Calculated properties

Q: What does r²SCAN give for monoclinic FeAsO4 (remark: not the ground state)?
A: The shortest interatomic distance is 1.676 Å.

Task: estimate the HSE06 result for Sr incorporated on the Ba sublattice in NbTlBa2O6 [R-3] (1/8 substitution).
Answer: theoretical largest gap near EF 3.687 eV and theoretical E_gap (HOMO-LUMO) 3.687 eV

Task: estimate the LDA result for Bi substituting for S (site 3 of 3) in Cu2ZnSnS4 [Pmn21] (1 in 16) (remark: doubtful).
Answer: net μ_spin per cell 0.000 Bohr magnetons and largest single-site spin moment (m_max) 0.000 Bohr magnetons

Q: What does HSE06 give for ordered Ba0.2Ca0.8Te [C2/m]?
A: The lattice parameter a is 15.28 Å, the b is 4.607 Å, the unit-cell parameter c is 11.31 Å, the crystallographic density Dx is 4.483 g/cm³, the average nearest-neighbor distance is 3.196 Å and the β (conventional cell) is 119.5 deg.

Q: What does HSE06 give for Rh3Y2Mg(10-10) surface [P-3m1] (d_slab = 8.1 Å)?
A: The DOS near EF (about ±0.2 eV) is 0.326 states/eV per atom.

Task: estimate the vdW-DF2 result for Zr incorporated on the La sublattice in CoY2LaSr [P2/m] (1/6 substitution) (remark: doubtful: it includes the strain energy of another functional's geometry).
Answer: substitution energy 0.72 eV

Q: What does r²SCAN give for ordered In0.375Ga0.375Al0.25P0.25As0.75 [C2]?
A: The harmonic average of the effective mass of holes over crystal directions is 0.169 m_e and the alloy formation enthalpy from the Pmm2 parent compounds In3AlPAs3 and Ga3AlPAs3 is 7.964 meV per atom.

Q: What does PBEsol give for a film with its surfaces parallel to the (110) planes of Al3CuFe2 (~8 Å thick, outermost Cu replaced by Mn)?
A: The E_vac − EF is 4.61 eV.

Task: estimate the r²SCAN result for Lu2Ba3O6(1 0 1) surface [I4/mmm] (d_slab = 4.2 Å).
Answer: E_vac − E_VBM 4.18 eV

Task: estimate the PBEsol result for the (110) surface of Zr2RuZn [P4/mmm] (6.9 Å film).
Answer: DOS near EF (about ±0.2 eV) 0.742 states/eV per atom

Q: What does HSE06 give for the (010) surface of CuNi3Sn2Sb [Cm] (8.0 Å film)?
A: The E_vac − EF is 4.57 eV.

Q: What does r2SCAN+D4 give for a neutral As-on-Ag antisite in CaAgAsO4 [Cmcm] (28-atom cell)?
A: The net μ_spin per cell is 2 Bohr magnetons and the largest single-site spin moment (m_max) is 0.689 Bohr magnetons.

Q: What does HSE06 give for RhSr2BaO5(1 0 0) surface [Immm] (d_slab = 5.7 Å) (remark: doubtful)?
A: The theoretical band gap Eg is 1.32 eV.

Q: What does HSE06 give for a neutral La vacancy in LaAuSi [P63mc] (24-atom cell, from the pure elements) (remark: doubtful: it includes the strain energy of another functional's geometry)?
A: The defect formation energy is 4.70 eV.

Q: What does HSE06 give for PoGa2Se4(1 0 0) surface [I4/m] (d_slab = 11.3 Å)?
A: The theoretical band gap Eg is 1.76 eV.

Q: What does r²SCAN give for Cu incorporated on the Os sublattice in OsPuB4 [Cmmm] (1/4 substitution) (remark: not the ground state)?
A: The DOS near EF (about ±0.4 eV) is 0.402 states/eV per atom, the degree of spin polarisation around EF is 62.61 %, the net μ_spin per cell is 18.53 Bohr magnetons and the largest single-site spin moment (m_max) is 4.311 Bohr magnetons.

Q: What does HSE06 give for a film with its surfaces parallel to the (100) planes of BeCN2 (slab thickness of about 9 Å, surface indexed in the ordered cell)?
A: The E_vac − E_VBM is 6.83 eV.

Task: estimate the HSE06 result for a (110) film of ZrTiPd2 (about 13 Å thick (on the ordered crystal's own axes), with Pt for the outermost Pd).
Answer: DOS near EF (about ±0.2 eV) 0.674 states/eV per atom

Task: estimate the PBEsol result for Cs incorporated on the K sublattice in ordered K0.5Na0.5TaO3 [Fm-3m] (1/4 substitution).
Answer: theoretical largest gap near EF 2.172 eV and theoretical E_gap (HOMO-LUMO) 2.172 eV

Q: What does r²SCAN give for AlPtTh(10-10) surface [P-62m] (d_slab = 18.7 Å)?
A: The DOS near EF (about ±0.2 eV) is 0.519 states/eV per atom.

Task: estimate the r²SCAN result for ordered Ba0.5Sr0.5O [P-6m2].
Answer: average volume per atom 18.7 Å3/atom

Q: What does HSE06 give for Cr substituting for Ga in α-AgGaO2 [R-3m] (14.3% Cr) (remark: doubtful: two programs disagree under PBEsol)?
A: The largest single-site spin moment (m_max) is 2.896 Bohr magnetons.

Task: estimate the r²SCAN result for SnAg2SrS4 [I222].
Answer: ΔHf -0.88 eV atom⁻¹

Task: estimate the PBEsol result for CuNi3 [P4/mmm].
Answer: net spin moment 0.41 μB per atom

Q: What does r²SCAN give for ordered Hf0.5Zr0.5Si [Pmc21]?
A: The crystallographic density Dx is 7.836 g/cm³, the average nearest-neighbor distance is 2.588 Å, the average distance from Hf to its 7 nearest neighbors is 2.765 Å and the average distance from Zr to its 7 nearest neighbors is 2.768 Å.

Task: estimate the rVV10 result for IrI3 [C2/m].
Answer: average volume per atom 33.5 Å3/atom

Q: What does PBEsol give for a neutral S vacancy (next to 3 Sn) in WSn3S4Se4 [R3m] (48-atom cell)?
A: The DOS near EF (about ±0.4 eV) is 0.288 states/eV per atom.

Q: What does HSE12s give for Pd3Rh [I4/mmm]?
A: The net spin moment is 0.72 μB per atom.

Q: What does r2SCAN+D4 give for MgLiKO2(1 0 0) surface [C2/m] (d_slab = 9.3 Å)?
A: The surface formation energy is 0.89 J/m2.

Q: What does PBEsol+U give for Cu incorporated on the Pd sublattice in PdRaO3 [P63mc] (1/6 substitution) (remark: doubtful: the moment doesn't fit the electron count, so bands are partly filled on this k-mesh)?
A: The net μ_spin per cell is 1.652 Bohr magnetons and the largest single-site spin moment (m_max) is 0.840 Bohr magnetons.

Q: What does DD-PBE0 give for neutral antisite Cu on the Hf sublattice in HfCuInSe3 [Cmcm] (supercell size: 36 atoms)?
A: The theoretical largest gap near EF is 0.607 eV and the theoretical E_gap (HOMO-LUMO) is 0.000 eV.

Task: estimate the r²SCAN result for Pt5RhTa6(0 0 1) surface [Immm] (d_slab = 17.8 Å).
Answer: E_vac − EF 4.50 eV